According to r2SCAN ΔSCF on r2SCAN+rVV10 geometries, a Cl atom (in BCl2; bonded to B) of reacted BCl3 (split into BCl2 (on C and Si) and Cl (on Si)) on bare 4H-SiC(11-20) (coverage 0.93 per nm²) (remark: not checked against measurements; other products may be lower) has a Cl 2p3/2 BE shift, initial-state part (reference: Cl bonded to B in gas-phase BCl3) of 0.83 eV.